Computed values

Compound & Symmetry & Functional & Electronic density of states near the Fermi level (within about 0.4 eV) [states/eV per atom] \\
\hline
monoclinic ordered W$_{0.2}$Mo$_{0.8}$ & C2/m & r2SCAN meta-GGA & 0.563 \\